Simulation summary

formula & space group & method & result \\
\hline
monoclinic rubidium mercury bromide Rb$_2$Hg$_3$Br$_8$ & No. 12 & r2SCAN+rVV10 shifted to the HSE06 gap & direct-transition absorption onset at α = 1 × 10⁴ cm⁻¹ 3.71 eV; calculated energy difference ΔE (absorption onset minus band gap) 0.23 eV; direct-transition absorption onset at α = 10 × 10⁴ cm⁻¹ 4.03 eV; optical absorption coefficient for vertical transitions at a wavelength of 589 nm 0.00 per μm; ideal PCE at 0.5 μm absorber thickness (direct transitions only) 0.5 % \\
orthorhombic Y$_5$ScAu$_6$ intermetallic & No. 71 & r²SCAN & bulk modulus K 96 GPa \\